We ran r2SCAN on LiSb3O4F2 in Amm2 and found that its calculated direct band gap is 3.073 eV.